r2SCAN run on (001)-oriented Ti₅Ir₆Zn surface in Immm, orthorhombic, 6.2 Å film finished: density of states within about 0.2 eV of the Fermi level = 0.897 states/eV per atom
LDA run on (100)-oriented Pt₃In surface in I4/mmm, tetragonal, 4.1 Å film finished: density of states within about 0.2 eV of the Fermi level = 1.129 states/eV per atom
r2SCAN+SOC run on BaCaLa in P4/nmm, (100) surface, 7.8 Å film finished: density of states within about 0.2 eV of the Fermi level = 1.627 states/eV per atom
PBEsol run on RuB₂ in Pmmn, orthorhombic finished: density of states within about 0.2 eV of the Fermi level = 0.217 states/eV per atom
HSE06 run on Be₂Re, thin (10-10)-oriented layer, about 11 Å thick finished: density of states within about 0.2 eV of the Fermi level = 0.314 states/eV per atom
r2SCAN run on Mg4PtSi2 in R-3m finished: density of states within about 0.2 eV of the Fermi level = 0.355 states/eV per atom
r2SCAN run on (11-20)-oriented MgLaPdAg surface in R3m, rhombohedral, 7.0 Å film finished: density of states within about 0.2 eV of the Fermi level = 0.463 states/eV per atom
r2SCAN run on (100)-oriented MnAgZn surface in P4/nmm, tetragonal, 6.9 Å film finished: density of states within about 0.2 eV of the Fermi level = 0.514 states/eV per atom, spin polarisation near the Fermi level = -0.74 %, largest spin moment on one atom = 3.830 μB
PBEsol run on (001)-oriented Hf₄ZrC₅ surface in I4/m, tetragonal, 9.2 Å film finished: density of states within about 0.2 eV of the Fermi level = 0.180 states/eV per atom
MS-PBEl run on ZrTe2 in R-3m finished: density of states within about 0.2 eV of the Fermi level = 0.260 states/eV per atom, mean Fermi velocity = 4.613 10⁵ m/s
HISS run on ZrAuCu in P-6m2, (11-20) surface, 6.7 Å film finished: density of states within about 0.2 eV of the Fermi level = 0.819 states/eV per atom
HSE06 run on (11-20)-oriented YGaGe surface in P3m1, trigonal, 6.2 Å film (remark: doubtful: the cell's symmetry or starting geometry may have kept it from a lower structure) finished: density of states within about 0.2 eV of the Fermi level = 0.478 states/eV per atom
r2SCAN run on La₄InGa₃ in R-3m, rhombohedral finished: density of states within about 0.2 eV of the Fermi level = 0.486 states/eV per atom
r2SCAN run on (11-20)-oriented La₂CuZnSi₂ surface in P-6m2, hexagonal, 8.3 Å film finished: density of states within about 0.2 eV of the Fermi level = 0.690 states/eV per atom
WC run on Rh₃Cu₇ in C2/m, monoclinic finished: density of states within about 0.2 eV of the Fermi level = 0.945 states/eV per atom
HLE17 run on (11-20)-oriented Sc₂BiS surface in R-3m, rhombohedral, 5.7 Å film finished: density of states within about 0.2 eV of the Fermi level = 0.446 states/eV per atom
LDA run on RuCu, thin (11-20)-oriented layer, about 8 Å thick, with Co for the outermost Ru finished: density of states within about 0.2 eV of the Fermi level = 1.349 states/eV per atom, spin polarisation near the Fermi level = -10.00 %, largest spin moment on one atom = 1.455 μB
HISS run on (110)-oriented TiTaIr₂ surface in P4/mmm, tetragonal, 10.2 Å film finished: density of states within about 0.2 eV of the Fermi level = 0.494 states/eV per atom
PBEsol run on (110)-oriented Ba₃Ag₅ surface in Cmcm, orthorhombic, 8.9 Å film finished: density of states within about 0.2 eV of the Fermi level = 0.574 states/eV per atom
r2SCAN+D3(BJ) run on InBi₂Se₄ in R-3m, rhombohedral finished: density of states within about 0.2 eV of the Fermi level = 0.635 states/eV per atom
BEEF-vdW run on (11-20)-oriented La₂YO₃ surface in P-3m1, trigonal, 10.5 Å film finished: density of states within about 0.2 eV of the Fermi level = 0.508 states/eV per atom
PBEsol+SOC run on MnRuNiGa in F-43m, (110) surface, 4.1 Å film finished: density of states within about 0.2 eV of the Fermi level = 1.077 states/eV per atom, largest spin moment on one atom = 3.512 μB, largest orbital moment on one atom, in size = 0.052 μB
v2-sregTM run on rock-salt InAs in Fm-3m, (110) surface, 4.0 Å film finished: density of states within about 0.2 eV of the Fermi level = 0.330 states/eV per atom
HSE12s run on (010)-oriented NbPdSi surface in Pnma, orthorhombic, 7.5 Å film finished: density of states within about 0.2 eV of the Fermi level = 0.537 states/eV per atom